Calculated properties

| compound | space group | system | functional | result |
|---|---|---|---|---|
| orthorhombic CdGaON | Pca2_1, no. 29 | Si_{Ga} | r2SCAN with HSE06 band edges | (0/+) thermodynamic transition level above the valence band edge 1.63 eV; donor ionization energy (0/+) 0.02 eV |
| monoclinic CH3CoNa3O7P2(001) slab | P2_1/m, no. 11 | top layer 2 Na, then O | r2SCAN+rVV10 | site-projected magnetic moment of the outermost Co atoms 2.53 Bohr magnetons |